1. ordered Mg0.5Cd0.25Zn0.25O in P3m1, No. 156: PBEsol+D4 atomic volume 13 A^3/atom
2. Zr3S4Te2 in P3m1, No. 156, pressurized to 4.5 GPa: r²SCAN+D3(BJ) lattice parameter along the a axis 3.682 Å, unit cell dimension c 17.54 Å, ρ 5.299 g/cc, average nearest-neighbor distance 2.608 Å, shortest center-to-vertex distance in the S coordination polyhedron 2.512 Å, distance from S to its farthest first-shell neighbor 2.561 Å